DFT results

formula  symmetry  theory  net moment [μB per atom]
manganese orthogermanate (Mn2GeO4)  Imma  r²SCAN  0.0